Simulation summary

compound; case; functional; remark; lowest principal value of the migration dipole tensor, P_saddle − ⟨P_ground⟩ with the ground state averaged over its orientations (positive when it dilates the lattice) [eV]; middle principal value of the elastic dipole difference between the transition state and the orientational average of the ground state, positive for expansion [eV]; largest principal value of the saddle-point elastic dipole tensor relative to the orientationally averaged ground-state dipole tensor (positive for lattice expansion) [eV]
sinoite (Si2N2O); zirconium diffusing interstitially, path: the lowest for long-range travel along one line, charge +2; DFT (PBEsol); "the supercell may bias an open shell's anisotropy; not checked against measurements"; -1.9; 3.1; 7.5